Relaxed structures from a DFT study of Nb on Mo's site next to O on S's site in MoS2 (P63/mmc); 2H polytype, at the measured lattice

They can include metastable forms, forms that only their symmetry keeps from distorting, and reference structures, such as a clean host or a free molecule. Many lattices were held, and may come from another functional. Learned potentials proposed many of the starting structures, and made any amorphous part.

A supercell with the defect (39 Mo, 1 Nb, 1 O and 79 S atoms, charge -1), relaxed in r2SCAN:
120
Lattice="12.676 0 0 1.5845 -2.7444 -12.324 1.5845 13.7222 0" pbc="T T T"
S 14.259 0.956 -10.943
S 3.179 -1.839 -10.807
S 6.34 -1.828 -10.789
S 9.5 -1.827 -10.79
S 12.663 -1.839 -10.808
S 4.744 0.932 -10.793
S 7.92 0.924 -10.779
S 11.097 0.932 -10.794
S 3.177 3.663 -10.8
S 6.337 3.664 -10.779
S 9.504 3.663 -10.779
S 12.665 3.662 -10.8
S 4.753 6.403 -10.778
S 7.921 6.404 -10.776
S 11.089 6.402 -10.78
S 14.258 6.411 -10.788
S 6.335 9.146 -10.78
S 9.505 9.147 -10.781
S 12.674 9.149 -10.782
S 3.168 9.151 -10.778
Nb 1.582 -0.828 -9.261
Mo 3.108 1.818 -9.284
Mo 12.733 1.818 -9.285
Mo 4.755 -0.904 -9.243
Mo 7.92 -0.912 -9.233
Mo 11.086 -0.904 -9.244
Mo 6.326 1.837 -9.229
Mo 9.515 1.836 -9.229
Mo 4.747 4.57 -9.227
Mo 7.921 4.575 -9.222
Mo 11.094 4.569 -9.228
Mo 14.258 4.57 -9.245
Mo 3.166 7.319 -9.227
Mo 6.337 7.318 -9.223
Mo 9.507 7.318 -9.224
Mo 12.672 7.319 -9.228
Mo 4.752 10.063 -9.228
Mo 7.92 10.066 -9.229
Mo 11.09 10.067 -9.23
Mo 14.258 10.063 -9.229
O 1.583 0.953 -8.193
S 4.692 0.925 -7.699
S 7.92 0.919 -7.678
S 11.15 0.925 -7.699
S 3.141 3.62 -7.692
S 12.7 3.621 -7.692
S 6.329 3.658 -7.671
S 9.512 3.658 -7.671
S 4.746 6.4 -7.672
S 7.922 6.405 -7.668
S 11.095 6.398 -7.672
S 14.257 6.395 -7.68
S 3.166 9.156 -7.677
S 6.335 9.154 -7.672
S 9.507 9.154 -7.675
S 12.675 9.153 -7.675
S 4.755 11.921 -7.669
S 7.917 11.903 -7.681
S 11.094 11.904 -7.682
S 14.254 11.921 -7.67
S 1.586 -0.914 -4.639
S 4.754 -0.916 -4.637
S 7.924 -0.917 -4.636
S 11.094 -0.916 -4.638
S 3.167 1.824 -4.64
S 6.338 1.827 -4.638
S 9.509 1.826 -4.639
S 12.682 1.824 -4.64
S 1.586 4.571 -4.64
S 4.755 4.572 -4.638
S 7.923 4.573 -4.638
S 11.094 4.571 -4.639
S 3.171 7.317 -4.637
S 6.339 7.318 -4.635
S 9.508 7.318 -4.636
S 12.678 7.318 -4.638
S 4.755 10.062 -4.636
S 7.923 10.062 -4.635
S 11.093 10.062 -4.636
S 14.263 10.061 -4.637
Mo 1.586 0.912 -3.08
Mo 4.754 0.914 -3.082
Mo 7.924 0.914 -3.083
Mo 11.094 0.913 -3.084
Mo 3.171 3.656 -3.086
Mo 6.339 3.658 -3.083
Mo 9.508 3.657 -3.085
Mo 12.678 3.656 -3.085
Mo 1.586 6.401 -3.084
Mo 4.754 6.401 -3.082
Mo 7.924 6.402 -3.082
Mo 11.093 6.402 -3.084
Mo 3.17 9.146 -3.081
Mo 6.339 9.147 -3.08
Mo 9.508 9.147 -3.08
Mo 12.678 9.147 -3.082
Mo 4.754 11.892 -3.082
Mo 7.923 11.892 -3.081
Mo 11.094 11.892 -3.082
Mo 14.263 11.892 -3.083
S 3.17 1.829 -1.527
S 6.339 1.829 -1.528
S 9.509 1.829 -1.529
S 12.677 1.827 -1.528
S 1.588 4.572 -1.532
S 4.754 4.571 -1.529
S 7.924 4.572 -1.528
S 11.091 4.572 -1.532
S 3.17 7.316 -1.528
S 6.339 7.316 -1.526
S 9.509 7.316 -1.527
S 12.678 7.316 -1.528
S 1.586 10.062 -1.527
S 4.754 10.062 -1.526
S 7.924 10.062 -1.525
S 11.094 10.062 -1.526
S 3.17 12.805 -1.526
S 6.338 12.807 -1.526
S 9.509 12.807 -1.526
S 12.678 12.807 -1.528
